Computed values

Formula	Space group	System	Method	Result
La$_{2}$PdPtSi$_{2}$ (lanthanum palladium platinum silicide)	Pc, No. 7	-	AM05	density of states within about 0.4 eV of the Fermi level 0.664 states/eV per atom
ScCu$_{9}$Al$_{2}$ intermetallic	C2/m, No. 12	neutral interstitial oxygen (O$_{\mathrm{i}}$), 36-atom cell	BEEF-vdW	density of states within about 0.4 eV of the Fermi level 0.389 states/eV per atom
Mg$_{2}$Rh$_{5}$CoB$_{2}$ (magnesium rhodium cobalt boride)	P4/mbm, No. 127	neutral magnesium vacancy (V$_{\mathrm{Mg}}$), 40-atom cell	optPBE-vdW	density of states within about 0.4 eV of the Fermi level 0.629 states/eV per atom; spin polarisation near the Fermi level -31.81 %; net spin moment of the cell 10.81 μB; largest spin moment on one atom 1.993 μB
MoTlO4	Cmmm	-	r2SCAN meta-GGA	density of states within about 0.4 eV of the Fermi level 0.091 states/eV per atom; spin polarisation near the Fermi level 87.71 %; largest spin moment on one atom 0.883 μB
Hf$_{2}$MoPd intermetallic	P4/mmm, No. 123	tungsten at the molybdenum position (W$_{\mathrm{Mo}}$), 1 in 8	DFT (PBEsol)	density of states within about 0.4 eV of the Fermi level 0.674 states/eV per atom
SrMg$_{2}$Sn$_{4}$ intermetallic	P$\bar{1}$, No. 2	-	HSE06 hybrid DFT	density of states within about 0.4 eV of the Fermi level 0.319 states/eV per atom
La$_{2}$Pd$_{5}$Pt$_{3}$Al$_{6}$ intermetallic	Pm, No. 6	-	r2SCAN meta-GGA	density of states within about 0.4 eV of the Fermi level 0.430 states/eV per atom; energy of mixing from LaPt4Al3 and LaPd4Al3 in the R-3m structure 35.77 meV/atom
Al2Zr2TeSe	P4mm	-	DFT (PBEsol)	density of states within about 0.4 eV of the Fermi level 0.670 states/eV per atom; energy of mixing from AlZrTe and AlZrSe in the P4/nmm structure 17.03 meV/atom